DFT results

At the PBE0-D3(BJ) level, the gas-phase reaction Hf(NMe2)3(dmae) → Hf(NMe2)3 + dmae (dmae: 2-dimethylaminoethoxo) shows a d_reactant(Hf-O), leaving ligand of 1.990 Å, a d_reactant(Hf-N), leaving ligand of 2.592 Å, a total Wiberg-Mayer bond order to the dissociating ligand of 1.05, a q_Bader(LG), reactant (LG = leaving group) of -0.66 e and a vertical electronic dissociation energy (unrelaxed fragments) of 595 kJ mol⁻¹.

According to PBE0-D3(BJ), the gas-phase reaction HfCp2(OiPr)2 → HfCp2(OiPr) + OiPr has a d_reactant(Hf-O), leaving ligand of 1.950 Å, a total Wiberg-Mayer bond order to the dissociating ligand of 0.94, a compliance-based force constant of the bond that breaks of 272 N/m, a q_Bader(LG), reactant (LG = leaving group) of -0.67 e and a vertical electronic dissociation energy (unrelaxed fragments) of 470 kJ mol⁻¹.

According to PBE0-D3(BJ), the gas-phase reaction Hf(NMe2)3(OiPr) → Hf(NMe2)3 + OiPr has a d_reactant(Hf-O), leaving ligand of 1.930 Å, a total Wiberg-Mayer bond order to the dissociating ligand of 0.97, a compliance-based force constant of the bond that breaks of 355 N/m, a q_Bader(LG), reactant (LG = leaving group) of -0.68 e and a vertical electronic dissociation energy (unrelaxed fragments) of 523 kJ mol⁻¹.

At the PBE0-D3(BJ) level, the gas-phase reaction HfCp2(OEt)2 → HfCp2(OEt) + OEt shows a d_reactant(Hf-O), leaving ligand of 1.952 Å, a total Wiberg-Mayer bond order to the dissociating ligand of 0.93, a compliance-based force constant of the bond that breaks of 269 N/m, a q_Bader(LG), reactant (LG = leaving group) of -0.67 e and a vertical electronic dissociation energy (unrelaxed fragments) of 465 kJ mol⁻¹.

According to PBE0-D3(BJ), the gas-phase reaction Hf(NMe2)3(OSiMe3) → Hf(NMe2)3 + OSiMe3 has a d_reactant(Hf-O), leaving ligand of 1.950 Å, a total Wiberg-Mayer bond order to the dissociating ligand of 0.90, a compliance-based force constant of the bond that breaks of 343 N/m, a q_Bader(LG), reactant (LG = leaving group) of -0.70 e and a vertical electronic dissociation energy (unrelaxed fragments) of 596 kJ mol⁻¹.

At the PBE0-D3(BJ) level, the gas-phase reaction Hf(NEtMe)(OMe)3 → Hf(NEtMe)(OMe)2 + OMe shows a d_reactant(Hf-O), leaving ligand of 1.920 Å, a total Wiberg-Mayer bond order to the dissociating ligand of 0.95, a compliance-based force constant of the bond that breaks of 386 N/m, a q_Bader(LG), reactant (LG = leaving group) of -0.68 e and a vertical electronic dissociation energy (unrelaxed fragments) of 507 kJ mol⁻¹.

At the PBE0-D3(BJ) level, the gas-phase reaction Hf(NEt2)(OMe)3 → Hf(NEt2)(OMe)2 + OMe shows a d_reactant(Hf-O), leaving ligand of 1.922 Å, a total Wiberg-Mayer bond order to the dissociating ligand of 0.95, a compliance-based force constant of the bond that breaks of 379 N/m, a q_Bader(LG), reactant (LG = leaving group) of -0.68 e and a vertical electronic dissociation energy (unrelaxed fragments) of 506 kJ mol⁻¹.

At the PBE0-D3(BJ) level, the gas-phase reaction HfCl(OMe)3 → HfCl(OMe)2 + OMe shows a d_reactant(Hf-O), leaving ligand of 1.898 Å, a total Wiberg-Mayer bond order to the dissociating ligand of 1.02, a compliance-based force constant of the bond that breaks of 434 N/m, a q_Bader(LG), reactant (LG = leaving group) of -0.64 e and a vertical electronic dissociation energy (unrelaxed fragments) of 516 kJ mol⁻¹.